First-principles data

Crystal	System	Theory	Remark	Result
Ge on Si's site with added H near the interface of nitrided SiO2 on the polar faces of 4H-SiC	3.2 Å into the 4H-SiC from interface 1, the Si face, (0001), of 4H-SiC against nitrided SiO2	r2SCAN	one site in one model; not checked against measurements	E_b(H) at constant q = 0 (vs. free H atom, E_b > 0 means bound) 0.10 eV; hydrogen binding energy referenced to the isolated atom (ε_F = E_VBM of 4H-SiC, positive if favorable) 1.83 eV; H binding energy E_b (free-atom reference, positive if bound, E_F at 4H-SiC midgap) 0.53 eV; energy gain on capture of a neutral H atom from vacuum (Fermi level at the 4H-SiC conduction-band minimum, positive if exothermic) 1.13 eV
oxygen-vacancy–hydrogen complex near the interface of m-HfO2(001) grown on a-SiO2	at a depth of 0.6 Å in amorphous SiO2 from interface 1	HSE06	one site in one model; the passivant doesn't stay bonded at the defect; a nearby site is lower; a lower state of another sort isn't counted; includes a wider rearrangement of the stack; not checked against measurements	binding energy (positive if bound) relative to a free H atom (Fermi level at the VBM of monoclinic HfO2) 4.66 eV; binding energy (positive if bound) relative to a free H atom (Fermi level at mid-gap of monoclinic HfO2) 1.82 eV
C on O's site with added H near the interface of amorphous Al2O3 on amorphous InGaZn4O7	1.9 Å into the amorphous InGaZn4O7 from interface 1	HSE06	one site in one model; includes a wider rearrangement of the stack; the passivant doesn't stay bonded at the defect; its depth differs with its charge; not checked against measurements	E_b(H) at constant q = +2 (vs. free H atom, E_b > 0 means bound) 2.09 eV